Calculated properties

At the RPBE level, Sn at the Σ5 (310)[001] symmetric tilt grain boundary in bcc W (with 1.26 solute atoms per square nanometre) (remark: the same calculation in r2SCAN missed its lab check) shows a minimum segregation energy over all sites, relative to the most stable bulk W site (negative if bound) of -1.02 eV.